r²SCAN+U run on tetragonal YMnO4 in #141 finished: yttrium 4d occupation number per atom = 1.1, occupied Y 4d band center relative to the valence band maximum = -3.61 eV, manganese 3d occupation number per atom = 4.8, occupied Mn 3d band center relative to the valence band maximum = -4.42 eV, oxygen 2p occupation number per atom = 4.8, occupied O 2p band center relative to the valence band maximum = -3.05 eV
r²SCAN+U run on Ba2TiMoO6 in I4/mmm finished: barium 5p occupation number per atom = 5.9, occupied Ba 5p band center relative to the valence band maximum = -11.48 eV, titanium 3d occupation number per atom = 2.0, occupied Ti 3d band center relative to the valence band maximum = -4.17 eV, molybdenum 4d occupation number per atom = 3.8, occupied Mo 4d band center relative to the valence band maximum = -3.84 eV
r2SCAN run on Na4WO5 in P-1 finished: tungsten 5d occupation number per atom = 3.1, occupied W 5d band center relative to the valence band maximum = -3.81 eV, oxygen 2p occupation number per atom = 5.1, occupied O 2p band center relative to the valence band maximum = -1.77 eV
r2SCAN run on YNi2Sn2 in C2/m finished: yttrium 4d occupation number per atom = 2.0, occupied Y 4d band center relative to the Fermi level = -2.42 eV, nickel 3d occupation number per atom = 8.9, occupied Ni 3d band center relative to the Fermi level = -1.81 eV, tin 5s occupation number per atom = 1.4, occupied Sn 5s band center relative to the Fermi level = -7.89 eV
r2SCAN run on orthorhombic Ni4CuZn in #65 finished: nickel 3d occupation number per atom = 8.9, occupied Ni 3d band center relative to the Fermi level = -2.04 eV, copper 3d occupation number per atom = 9.8, occupied Cu 3d band center relative to the Fermi level = -3.13 eV, zinc 3d occupation number per atom = 10, occupied Zn 3d band center relative to the Fermi level = -7.45 eV
r²SCAN+rVV10 run on orthorhombic Np(PO4)F2 in #59 finished: neptunium 6d occupation number per atom = 1.4, occupied Np 6d band center relative to the valence band maximum = -4.98 eV, neptunium 5f occupation number per atom = 3.5, occupied Np 5f band center relative to the valence band maximum = -2.05 eV, phosphorus 3p occupation number per atom = 1.0, occupied P 3p band center relative to the valence band maximum = -6.06 eV
r2SCAN run on hexagonal V2Fe3Ge in #194 finished: germanium 4p occupation number per atom = 3.4, occupied Ge 4p band center relative to the Fermi level = -4.23 eV
r²SCAN+rVV10 run on monoclinic Ba6Ge2NH in #14 finished: nitrogen 2p occupation number per atom = 4.7, occupied N 2p band center relative to the valence band maximum = -1.72 eV, hydrogen 1s occupation number per atom = 1.6, occupied H 1s band center relative to the valence band maximum = -3.99 eV
r2SCAN run on Mo2Ru3Ga in P4/mmm finished: molybdenum 4d occupation number per atom = 5.0, occupied Mo 4d band center relative to the Fermi level = -2.84 eV, ruthenium 4d occupation number per atom = 7.3, occupied Ru 4d band center relative to the Fermi level = -2.72 eV, gallium 4s occupation number per atom = 1.0, occupied Ga 4s band center relative to the Fermi level = -7.68 eV
r²SCAN+rVV10 run on monoclinic BaGeTe3 in #12 finished: barium 5p occupation number per atom = 6.0, occupied Ba 5p band center relative to the valence band maximum = -13.44 eV, germanium 4s occupation number per atom = 1.4, occupied Ge 4s band center relative to the valence band maximum = -9.31 eV, germanium 4p occupation number per atom = 2.5, tellurium 5s occupation number per atom = 1.8
r2SCAN run on tetragonal YMnAl5 in #123 finished: yttrium 4d occupation number per atom = 2.6, occupied Y 4d band center relative to the Fermi level = -2.45 eV, manganese 3d occupation number per atom = 6.0, occupied Mn 3d band center relative to the Fermi level = -2.08 eV, aluminum 3p occupation number per atom = 2.1, occupied Al 3p band center relative to the Fermi level = -3.10 eV
r2SCAN run on La8Ir2Pt3 in C2/m finished: platinum 5d occupation number per atom = 8.9, occupied Pt 5d band center relative to the Fermi level = -3.82 eV